r2SCAN gives C interstitial migration in MoN [Pnma, orthorhombic] (at the energy minimum C displaces one N atom and sits on its lattice site) (remark: not checked against measurements; a lower path may have been missed; reaching this path from the most stable site may cost more) a classical (100) in-plane migration barrier (no ZPE) of 3.23 eV and an E_m in the (100) plane (incl. ZPE) of 3.21 eV.